Calculated properties

1. LiAgCdAl2S5 (space group C222), Pd on Ag's site: the study of a defect (r2SCAN+rVV10, along one configuration coordinate) width of the acceptor-related luminescence band at room temperature 0.48 eV, Huang-Rhys factor of the defect 32.6
2. K8Ag8Mg8HfSn7O32 (space group P1), Pd on Ag's site: the study of a defect (r2SCAN+rVV10, along one configuration coordinate) width of the acceptor-related luminescence band at room temperature 0.38 eV, Huang-Rhys factor of the defect 5.5
3. CuZn10Ga3Al4V6N24 (space group No. 1), Li(Zn) center: the study of a defect (r2SCAN, along one configuration coordinate) width of the acceptor-related luminescence band at room temperature 0.30 eV, Huang-Rhys factor of the defect 3.3
4. RbLaZnTe3 (space group Cmcm), Li on Zn's site: r2SCAN meta-GGA width of the acceptor-related luminescence band at room temperature 0.43 eV
5. BeTe (space group P63mc), Sb on Te's site: the study of a defect (r2SCAN+rVV10, along one configuration coordinate) width of the acceptor-related luminescence band at room temperature 0.31 eV, Huang-Rhys factor of the defect 4.8
6. Be3Se2S (space group No. 36), As(Se) center: the study of a defect (r2SCAN+rVV10, along one configuration coordinate) width of the acceptor-related luminescence band at room temperature 0.42 eV, Huang-Rhys factor of the defect 7.7
7. ScTaCo2Sb2 (scandium tantalum cobalt antimonide) (space group No. 122), Fe(Co) center: the study of a defect (r2SCAN, along one configuration coordinate) width of the acceptor-related luminescence band at room temperature 0.21 eV, Huang-Rhys factor of the defect 4.9
8. zinc chromate(VI) (ZnCrO4) (space group No. 82), P(Cr) center: r2SCAN+rVV10 width of the acceptor-related luminescence band at room temperature 0.62 eV
9. Rb3As2Cl9 (space group No. 164), S(Cl) center: r2SCAN+rVV10 width of the acceptor-related luminescence band at room temperature 0.44 eV, Huang-Rhys factor of the defect 18.8
10. Al5As3S3 (space group No. 4), Ge(As) center: the study of a defect (r2SCAN+rVV10, along one configuration coordinate) width of the acceptor-related luminescence band at room temperature 0.35 eV, Huang-Rhys factor of the defect 9.4
11. ordered Cu3Ta0.2Nb0.8S4 (space group No. 111), Zr(Nb) center: the study of a defect (r2SCAN, along one configuration coordinate) width of the acceptor-related luminescence band at room temperature 0.07 eV
12. Li8Mg3Zn3S10 (space group Pmm2), P on S's site: r2SCAN meta-GGA width of the acceptor-related luminescence band at room temperature 0.43 eV
13. Li2CdSiS4 (space group No. 31), P(S) center: the study of a defect (r2SCAN, along one configuration coordinate) width of the acceptor-related luminescence band at room temperature 0.46 eV, Huang-Rhys factor of the defect 13.8
14. wurtzite BeS (space group P63mc), P on S's site: the study of a defect (r2SCAN+rVV10, along one configuration coordinate) width of the acceptor-related luminescence band at room temperature 0.47 eV, Huang-Rhys factor of the defect 7.4
15. K2Mg2Te3 (space group Cmme), Li on Mg's site: the study of a defect (r2SCAN, along one configuration coordinate) width of the acceptor-related luminescence band at room temperature 0.37 eV, Huang-Rhys factor of the defect 19.5
16. ordered Mg0.75Zn0.25S (space group No. 31), P(S) center: the study of a defect (r2SCAN, along one configuration coordinate) width of the acceptor-related luminescence band at room temperature 0.43 eV, Huang-Rhys factor of the defect 14.7
17. BaCu2GeS4 (space group No. 152), P(S) center: r2SCAN meta-GGA width of the acceptor-related luminescence band at room temperature 0.26 eV
18. ordered Hg0.2Cd0.8Te (space group No. 160), Sb(Te) center: the study of a defect (r2SCAN+rVV10, along one configuration coordinate) width of the acceptor-related luminescence band at room temperature 0.19 eV
19. MgCdTe2 (space group I-42d), Sb on Te's site: the study of a defect (r2SCAN+rVV10, along one configuration coordinate) width of the acceptor-related luminescence band at room temperature 0.30 eV, Huang-Rhys factor of the defect 12.5
20. LiCu2NbS4 (space group P31), Zr on Nb's site: the study of a defect (r2SCAN, along one configuration coordinate) width of the acceptor-related luminescence band at room temperature 0.12 eV
21. Al4AsP3 (space group P63mc), Si on P's site: the study of a defect (r2SCAN+rVV10, along one configuration coordinate) width of the acceptor-related luminescence band at room temperature 0.26 eV, Huang-Rhys factor of the defect 4.7
22. LiAl2AsS2 (space group No. 119), P(S) center: the study of a defect (r2SCAN+rVV10, along one configuration coordinate) width of the acceptor-related luminescence band at room temperature 0.40 eV, Huang-Rhys factor of the defect 11.0
23. ZnBe3Se3S (space group No. 31), Li(Be) center: the study of a defect (r2SCAN+rVV10, along one configuration coordinate) width of the acceptor-related luminescence band at room temperature 0.28 eV, Huang-Rhys factor of the defect 4.2
24. Li2AgGaSiS5 (space group No. 4), P(S) center: the study of a defect (r2SCAN, along one configuration coordinate) width of the acceptor-related luminescence band at room temperature 0.35 eV, Huang-Rhys factor of the defect 11.2
25. LiAl2VN4 (space group I-42m), C on N's site: r2SCAN meta-GGA width of the acceptor-related luminescence band at room temperature 0.51 eV
26. wurtzite zinc monosulfide, P(S) center: the study of a defect (r2SCAN, along one configuration coordinate) width of the acceptor-related luminescence band at room temperature 0.28 eV, Huang-Rhys factor of the defect 7.5
27. CuMg8Zn6AlSe16 (space group No. 121), Li(Mg) center: the study of a defect (r2SCAN, along one configuration coordinate) width of the acceptor-related luminescence band at room temperature 0.26 eV, Huang-Rhys factor of the defect 6.8
28. Al7Si16BC16N8 (space group P3m1), Sc on Si's site: the study of a defect (r2SCAN, along one configuration coordinate) width of the acceptor-related luminescence band at room temperature 0.46 eV, Huang-Rhys factor of the defect 5.6
29. Cu7GaAl6O14 (copper gallium aluminum oxide) (space group No. 176), N(O) center: the study of a defect (r2SCAN, along one configuration coordinate) width of the acceptor-related luminescence band at room temperature 0.23 eV
30. RbNi2AlO6 (rubidium nickel aluminum oxide) (space group No. 148), Co(Ni) center: the study of a defect (r2SCAN, along one configuration coordinate) width of the acceptor-related luminescence band at room temperature 0.32 eV, Huang-Rhys factor of the defect 3.2
31. HfZrO2S2 (space group P21), N on O's site: the study of a defect (r2SCAN, along one configuration coordinate) width of the acceptor-related luminescence band at room temperature 0.45 eV, Huang-Rhys factor of the defect 16.0
32. Li2CuI3 (space group Cmc21), Te on I's site: the study of a defect (r2SCAN, along one configuration coordinate) width of the acceptor-related luminescence band at room temperature 0.31 eV, Huang-Rhys factor of the defect 9.2